Calculated properties

PET-MAD-S 1.6 (machine-learned potential) predicts that the (0 1 0) surface of orthorhombic CsPbBr$_3$ (4.5 Å film) has a γ$_{surf}$ of 0.14 J/m^2.
DFT (LDA) gives the (100) surface of Nb3B2 [P4/mbm] (12.3 Å film) (remark: doubtful: it includes the strain energy of another functional's geometry) a γ$_{surf}$ of 3.64 J/m^2.
DFT-PBEsol gives the (1 0 0) surface of CoB (cobalt boride) [Pnma, orthorhombic] (5.1 Å film) a γ$_{surf}$ of 3.48 J/m^2.
DFT (LDA) predicts that the (11$\bar{2}$0) surface of KTiSe$_2$ (potassium titanium selenide) [R3m, rhombohedral] (7.5 Å film) (remark: doubtful: it includes the strain energy of another functional's geometry) has a γ$_{surf}$ of 0.45 J/m^2.
DFT-PBEsol gives the (10$\bar{1}$0) surface of CrF$_3$ (chromium fluoride) [R$\bar{3}$c, rhombohedral] (4.3 Å film) a γ$_{surf}$ of 0.55 J/m^2.
DFT (LDA) predicts that the (1 1 0) surface of thortveitite (Sc$_2$Si$_2$O$_7$) [C2/m, monoclinic] (5.1 Å film) (remark: doubtful: it includes the strain energy of another functional's geometry) has a γ$_{surf}$ of 1.27 J/m^2.
DFT-PBEsol predicts that the (11-20) surface of Ga2NAs [R3m] (5.4 Å film) has a γ$_{surf}$ of 0.53 J/m^2.
When TiO2 (rutile, P42/mnm) is measured, the mean surface energy is 2.2 J/m² (surface enthalpy). DFT (r2SCAN) predicts that the (1 1 0) surface of TiO$_2$(B) [C2/m, monoclinic] (10.7 Å film) has a γ$_{surf}$ of 0.78 J/m^2.
MACE-MPA-0 (machine-learned potential) predicts that the (1 0 1) surface of RuNiSi$_4$ (ruthenium nickel silicide) [P4/mmm, tetragonal] (6.4 Å film) has a γ$_{surf}$ of 1.12 J/m^2.
AM05 gives the (0 1 0) surface of GaAl$_2$PAs$_2$ [Imm2, orthorhombic] (6.0 Å film) (remark: doubtful: it includes the strain energy of another functional's geometry) a γ$_{surf}$ of 0.86 J/m^2.
DFT (r2SCAN) gives the (10$\bar{1}$0) surface of In$_3$AlGa$_2$P$_3$As$_3$ [P31m, trigonal] (6.2 Å film) (remark: doubtful: it includes the strain energy of another functional's geometry) a γ$_{surf}$ of 0.59 J/m^2.
PET-MAD-S 1.6 (machine-learned potential) gives the (1 0 0) surface of Hf$_3$Ge$_2$ (hafnium germanide) [P4/mbm, tetragonal] (3.6 Å film) a γ$_{surf}$ of 2.32 J/m^2.